NiAgIn (P3m1), with the lattice vectors of NiCuIn by DFT (PBEsol) -> mean nearest-neighbour distance 2.579 Å, average distance from the Ag site to its 14 nearest neighbors 2.797 Å
Sn3GeS2Se6 (P-3m1), +1.6% equibiaxial strain in (0001), other strain components zero by PBE+D3(BJ) -> mean nearest-neighbour distance 2.676 Å, minimum distance from Se to its nearest neighbors 2.637 Å, distance from Se to its farthest first-shell neighbor 2.724 Å
LaI2, sheet, +1.6% biaxial strain in its plane by DFT (PBEsol) -> mean nearest-neighbour distance 3.344 Å, out-of-plane distance between the outermost atoms 3.699 Å, minimum distance from I to its nearest neighbors 3.344 Å, distance from I to its farthest first-shell neighbor 3.940 Å
TaNb2CN2 (C2), +3.6% biaxial strain in the (100) plane, other dimensions held by DFT-LDA -> mean nearest-neighbour distance 2.226 Å, minimum distance from N to its nearest neighbors 2.220 Å, distance from N to its farthest first-shell neighbor 2.309 Å
Cs3BiSbI9 (P3m1), with the lattice vectors of Cs3BiSbBr9 by DFT (PBE) -> mean nearest-neighbour distance 3.183 Å, mean first-shell distance ⟨R⟩ for the I site 2.982 Å
Ti3Nb2Al3 (P63/mcm), +1.5% equibiaxial strain in (10-10), other strain components zero by DFT (PBEsol) -> mean nearest-neighbour distance 2.672 Å, minimum distance from Ti to its nearest neighbors 2.682 Å, distance from Ti to its farthest first-shell neighbor 3.349 Å
ReC2 (P63/mmc), with the lattice vectors of ReB2 by DFT (PBEsol) -> mean nearest-neighbour distance 1.966 Å, average distance from the C site to its 3 nearest neighbors 1.830 Å
WTiSi2 (Pmc21), uniaxial ε_[010] = +1.5%, ε_⊥ = 0 by r2SCAN meta-GGA -> mean nearest-neighbour distance 2.501 Å, minimum distance from W to its nearest neighbors 2.547 Å, distance from W to its farthest first-shell neighbor 2.617 Å